DFT results

Mg3V2O8 (P4332)
functional: r2SCAN+U
Wulff-averaged surface energy: 1.02 J/m2
flatness of the equilibrium crystal habit: 1
equilibrium crystal shape (ECS) elongation: 1
energy of formation for a particle 5 nanometres in size: -2.671 eV atom⁻¹

Al₄Cu₅Ni (R-3m, No. 166)
functional: DFT (r2SCAN)
volume per atom: 12.3 Å3/atom

Cu3Sb (P63/mmc)
functional: r2SCAN+rVV10
formation enthalpy: 0.08 eV atom⁻¹
measured: Cu3Sb (phase not stated): formation enthalpy = -2.5 kcal/mol, or -0.0271 eV/atom (298 K)

Sc2Ga4O9 (C2/m)
functional: DFT (r2SCAN)
formation enthalpy: -2.67 eV atom⁻¹

L12 Ni3Pd (Pm-3m), (111) surface
functional: DFT (r2SCAN)
electron work function: 4.73 eV

Ru₇Ti₆Sc(21-34) (R-3, No. 148)
functional: DFT (r2SCAN)
electron work function: 3.67 eV

Zn₂Ag₄La₃As₆ (P31m, No. 157), neutral La vacancy, at the La-rich extreme
functional: DFT (r2SCAN)
formation energy: 6.00 eV

ScCoO₃ (Pnma, No. 62)
functional: TASK
theoretical Eg^dir − Eg (TASK): 0.01 eV

Pd₂₉Se₄ (P4mm, No. 99)
functional: r2SCAN+rVV10
remark: the magnetic order is undecided
magnetization M: 0.22 Bohr magnetons per atom

GaCdON (P-3m1, No. 164)
functional: DFT (r2SCAN)
formation enthalpy: -0.76 eV atom⁻¹

AsTe3 (R-3m)
functional: hybrid DFT (HSE06)
theoretical band-gap energy: 0.32 eV

Li6TeS2 (P3112), (0001) surface
functional: DFT (r2SCAN)
electron affinity χ from a semilocal functional: 1.44 eV
ionization energy (IE) calculated with a semilocal XC functional: 4.56 eV

Al₂Ni₃Si₃(10-14) (R-3m, No. 166), spin-unpolarized
functional: DFT (r2SCAN)
electron work function: 4.49 eV

Ba₄As₂Se (I-42d, No. 122)
functional: DFT (r2SCAN)
crystal density: 5.20 g/cm³
energy relative to competing phases: -31 meV/atom
cohesive energy: 4.01 eV atom⁻¹

Zr8Pb5C6 (P2/m)
functional: DFT (r2SCAN)
formation enthalpy: -0.73 eV atom⁻¹

ZnV₂TiC₂ (P6₃/mmc, No. 194), compare: mixture
functional: DFT (LDA)
V0 (LDA): 10.86 Å3/atom
LDA formation energy: -0.592 eV atom⁻¹

ScCu₂YO₄ (R-3m, No. 166)
functional: r2SCAN, over all directions
me*: 0.85 m_0

Be₁₇Sr₁₂O₂₉ (F-43m, No. 216)
functional: DFT (r2SCAN)
formation enthalpy: -2.98 eV atom⁻¹

Ga9Ge2SiBiAs5 (Cm)
functional: DFT (r2SCAN)
crystal density: 5.42 g/cm³
energy relative to competing phases: 92 meV/atom
cohesive energy: 3.20 eV atom⁻¹
DOS at EF: 0.17 per eV per atom

Ga₂ZnGeN₄(102) (I-42m, No. 121)
functional: DFT (r2SCAN)
E_vac − E_VBM: 5.56 eV

ZnCdHg₂S₄ (P2, No. 3)
functional: DFT (r2SCAN)
crystal density: 6.09 g/cm³
energy relative to competing phases: 29 meV/atom

NbTlK₃O₃F₃ (Aem2, No. 39)
functional: r2SCAN+rVV10
theoretical Eg (direct): 2.15 eV

ScSrSb (P4/nmm, No. 129)
functional: r2SCAN+rVV10
incompressibility: 48 GPa

SnAg₄Ge₃P₄H₁₂I₈Br₄ (P1, No. 1), carriers: holes
functional: hybrid DFT (HSE06)
smallest eigenvalue of the HSE06 hole effective mass tensor: 0.29 m_0
largest eigenvalue of the HSE06 hole effective mass tensor: 5.55 m_0
assured m*_DOS,h (HSE06): 0.69 m_0
Nv*K* for holes (HSE06): 1.6
assured HSE06 complexity factor for holes: 1.6
HSE06 minimum direct VB1–VB2 splitting near the VBM: 0.11 eV